cleavage of the OsF$_{3}$–O bond in gas-phase OsOF$_{3}$ by PBE0-D3(BJ)//ωB97X-D3(BJ) (remark: not checked against measurements) → bond dissociation energy at 0 K 5.24 eV
reaction RuH(CO)$_{2}$(g) → RuH(CO)(g) + CO(g) by PBE0-D3(BJ)//ωB97X-D3(BJ) (remark: not checked against measurements) → bond dissociation energy at 0 K 1.79 eV
the gas-phase dissociation RuOCl3 → RuCl3 + O by CCSD(T)//ωB97X-D3(BJ) (remark: not checked against measurements; some of this molecule's thresholds have a large triples correction) → bond dissociation energy at 0 K 4.25 eV
cleavage of the GeO–I bond in gas-phase GeOI by PBE0-D3(BJ)//ωB97X-D3(BJ) (remark: not checked against measurements) → bond dissociation energy at 0 K 0.58 eV
cleavage of the Mg(NH$_{2}$)–H bond in gas-phase MgH(NH$_{2}$) by CCSD(T)//ωB97X-D3(BJ) (remark: not checked against measurements) → bond dissociation energy at 0 K 2.99 eV
gas-phase dissociation SiH(vinyl) → SiH + C2H3 by r2SCAN-D4//ωB97X-D3(BJ) (remark: not checked against measurements) → bond dissociation energy at 0 K 3.38 eV
gas-phase dissociation AlMe2(CH2Ph) → AlMe2 + CH2Ph by PBE0-D3(BJ)//ωB97X-D3(BJ) (remark: not checked against measurements) → bond dissociation energy at 0 K 2.89 eV
the gas-phase dissociation Nb(NtBu)(OH)2 → Nb(OH)2 + NtBu by ωB97M-V//ωB97X-D3(BJ) (remark: not checked against measurements) → bond dissociation energy at 0 K 5.09 eV
the gas-phase dissociation SiCl(OMe)3 → SiCl(OMe)2 + OCH3 by B2GP-PLYP-D3(BJ)//ωB97X-D3(BJ) (remark: not checked against measurements) → bond dissociation energy at 0 K 5.23 eV
the gas-phase dissociation AsCl2(NEt2) → AsCl(NEt2) + Cl by r2SCAN-D4//ωB97X-D3(BJ) (remark: not checked against measurements) → bond dissociation energy at 0 K 3.30 eV
gas-phase dissociation TeH(SMe) → TeH + SMe by r2SCAN-D4//ωB97X-D3(BJ) (remark: not checked against measurements) → bond dissociation energy at 0 K 2.01 eV
the gas-phase dissociation GeMe3(OSiMe3) → GeMe3 + OSiMe3 by B2GP-PLYP-D3(BJ)//ωB97X-D3(BJ) (remark: not checked against measurements) → bond dissociation energy at 0 K 4.91 eV
cleavage of the IrBr$_{3}$–O bond in gas-phase IrOBr$_{3}$ by ωB97M-V//ωB97X-D3(BJ) (remark: not checked against measurements) → bond dissociation energy at 0 K 3.80 eV
gas-phase dissociation TiCl3(OEt) → TiCl3 + OEt by r2SCAN-D4//ωB97X-D3(BJ) (remark: not checked against measurements; a structure keeps a stray imaginary mode) → bond dissociation energy at 0 K 4.17 eV
gas-phase dissociation SeH(OiPr) → SeH + OiPr by ωB97M-V//ωB97X-D3(BJ) (remark: not checked against measurements) → bond dissociation energy at 0 K 2.15 eV
gas-phase dissociation ZrCl4(NHMe2) → ZrCl4 + HNMe2 by ωB97M-V//ωB97X-D3(BJ) (remark: not checked against measurements) → bond dissociation energy at 0 K 1.11 eV
the gas-phase dissociation InH(NH2)2 → In(NH2)2 + H by CCSD(T)//ωB97X-D3(BJ) (remark: not checked against measurements) → bond dissociation energy at 0 K 3.05 eV
reaction Mg(CF$_{3}$)Cl(g) → MgCl(g) + CF$_{3}$(g) by ωB97M-V//ωB97X-D3(BJ) (remark: not checked against measurements) → bond dissociation energy at 0 K 2.91 eV
the gas-phase dissociation Sc(SH)2 → Sc(SH) + SH by B2GP-PLYP-D3(BJ)//ωB97X-D3(BJ) (remark: not checked against measurements; a ground state's spin is unsure) → bond dissociation energy at 0 K 3.84 eV
reaction B(SiH$_{3}$)$_{3}$(g) → B(SiH$_{3}$)$_{2}$(g) + SiH$_{3}$(g) by PBE0-D3(BJ)//ωB97X-D3(BJ) (remark: not checked against measurements) → bond dissociation energy at 0 K 3.40 eV
cleavage of the ZrCl(NH$_{2}$)$_{2}$–Cl bond in gas-phase ZrCl$_{2}$(NH$_{2}$)$_{2}$ by PBE0-D3(BJ)//ωB97X-D3(BJ) (remark: not checked against measurements) → bond dissociation energy at 0 K 5.04 eV
the gas-phase dissociation GeF4(thf) → GeF4 + THF, thf: tetrahydrofuran by ωB97M-V//ωB97X-D3(BJ) (remark: not checked against measurements) → bond dissociation energy at 0 K 0.63 eV
reaction CHF$_{2}$CH$_{2}$(g) → CHF$_{2}$(g) + CH$_{2}$(g), parent molecule: 2,2-difluoroethyl radical by PBE0-D3(BJ)//ωB97X-D3(BJ) (remark: not checked against measurements) → bond dissociation energy at 0 K 4.31 eV
dissociation of WOBr2 into WBr2 and O in the gas phase by B2GP-PLYP-D3(BJ)//ωB97X-D3(BJ) (remark: not checked against measurements; a ground state's spin is unsure) → bond dissociation energy at 0 K 7.91 eV